DFT results

monoclinic AlBiO3 (space group C2/m, monoclinic), +2% equibiaxial strain in (001), other strain components zero; r²SCAN; median of the optical transition energies 6.927 eV; strain energy 7.320 meV per atom; mean in-plane stress σ_∥ (positive = tensile) 5.008 GPa
orthorhombic Ga2AlN2P (space group Imm2, orthorhombic), +0.5% (010) biaxial strain; r²SCAN; median of the optical transition energies 6.302 eV; strain energy 0.607 meV per atom; mean in-plane stress σ_∥ (positive = tensile) 1.478 GPa
chalcopyrite CuBSe2 (space group I-42d); TASK; median of the optical transition energies 6.020 eV
C40 MoSi2, [11-20] axis strained uniaxially by -0.5%; GGA-PBEsol; median of the optical transition energies 2.990 eV; strain energy 0.439 meV per atom; axial stress under uniaxial loading (tensile positive) -1.998 GPa
LiAgSiSSe2 (space group P21); r²SCAN; median of the optical transition energies 5.970 eV
tetragonal CsAgCdSe2 (space group I-4m2, tetragonal), with the lattice vectors of CsAgCdTe2; rev-vdW-DF2; median of the optical transition energies 3.855 eV
orthorhombic Cu2CdGeS4 (space group Pmn2_1, orthorhombic), at a pressure of 12 GPa; r2SCAN-L; median of the optical transition energies 5.455 eV
trigonal ordered Cd0.5Mg0.5Se0.75Te0.25 (space group P3m1, trigonal); HSE06+BSE; median of the optical transition energies 4.717 eV
BiAlCl6 (space group R-3); HSE06+BSE; median of the optical transition energies 6.216 eV
rhombohedral LiCa2AgCl6 (space group R3, rhombohedral), at a pressure of 1.5 GPa; LAK; median of the optical transition energies 10.04 eV
tetragonal ordered Hf0.25Zr0.25Ti0.5O2 (space group P-42m, tetragonal); mBJ; median of the optical transition energies 7.129 eV
CdSnBr6 (space group R-3), on the lattice of CdOsBr6; GGA-PBEsol; median of the optical transition energies 5.713 eV
orthorhombic ScHSSe (space group Cmc2_1, orthorhombic); HSEsol (remark: doubtful: the result may have an error that comes from the set-up or the analysis); median of the optical transition energies 5.942 eV
orthorhombic ordered PbS0.25Se0.5Te0.25 (space group F222, orthorhombic); r²SCAN; median of the optical transition energies 2.726 eV
monoclinic CaGe3Te4 (space group Pm, monoclinic); GGA-PBEsol; median of the optical transition energies 1.503 eV
orthorhombic Pb2CdSnS4 (space group Cmmm, orthorhombic); r²SCAN; median of the optical transition energies 3.349 eV
hexagonal Zn3S2Se (space group P6_3mc, hexagonal), at a pressure of 2 GPa; GGA-PBEsol; median of the optical transition energies 5.909 eV
rhombohedral CaNiF6 (space group R-3, rhombohedral), +3.6% equibiaxial strain in (11-20), other strain components zero; GGA-PBEsol; median of the optical transition energies 4.800 eV; strain energy 4.498 meV per atom; mean in-plane stress σ_∥ (positive = tensile) 2.221 GPa
AgInS2 (space group Pna21); GGA-PBEsol; median of the optical transition energies 4.516 eV
orthorhombic Xe (space group Fmmm, orthorhombic); rVV10; median of the optical transition energies 9.488 eV; ΔE vs. BCC 23.06 meV per atom
Cd4Hf3SnO12 (space group P-1), +3% uniaxial strain along [001], other dimensions held; r²SCAN; median of the optical transition energies 8.140 eV; strain energy 10.12 meV per atom; axial stress under uniaxial loading (tensile positive) 8.829 GPa
tetragonal Rb2TeO2F4 (space group I4/m, tetragonal), [100] axis strained uniaxially by -1.5%; GGA-PBEsol; median of the optical transition energies 11.01 eV; strain energy 0.365 meV per atom; axial stress under uniaxial loading (tensile positive) -0.252 GPa
MgAl2O4 spinel (space group Fd-3m), +1.5% uniaxial strain along [111]; r²SCAN; median of the optical transition energies 13.80 eV; strain energy 2.318 meV per atom; axial stress under uniaxial loading (tensile positive) 5.559 GPa
tetragonal ordered Hf0.25Zr0.75O2 (space group I-42m, tetragonal), +1.5% (100) biaxial strain; MN15-L; median of the optical transition energies 9.042 eV